| compound | system | method | remark | result |
|---|---|---|---|---|
| Si dangling bond backed by two Si and one O near the SiO₂/Si₀.₇₅Ge₀.₂₅(001) interface, with the Si₀.₇₅Ge₀.₂₅ strained to Si | 0.7 Å into the Si0.75Ge0.25 from interface 2, total charge +1, reaction: Si-H + H in a bond of the channel → bare Si + H2 | hybrid DFT (HSE06) | one path at one site in one model; the H2 is bound to the site; this method missed its lab check | forward energy barrier 1.10 eV; barrier height for the reverse reaction 0.73 eV; reaction energy ΔEr (EFS − EIS) 0.37 eV |
| Si dangling bond back-bonded to three O atoms near the interface of SiO₂ on the polar (0001) and (000-1) faces of 4H-SiC | 4.6 Å into the amorphous SiO2 from interface 1, the Si face, (0001), of 4H-SiC against SiO2, total charge 0, reaction: Si-Cl + H2O → Si-OH + HCl | HISS | one path at one site in one model; the bonds that change differ from those named; an end point may not be fully relaxed; not checked against measurements | forward energy barrier 1.41 eV |